| Crystal | Functional | Remark | Thermochemical reaction threshold ΔE(0 K) [eV] |
|---|---|---|---|
| electron-impact fragmentation of CuO₂ gas into the cation CuO⁺ and the atomic anion O⁻ | r²SCAN-D4//ωB97X-D3(BJ) | not checked against measurements; the double hybrid and the other functionals disagree; a ground state's spin is unsure | 11.19 |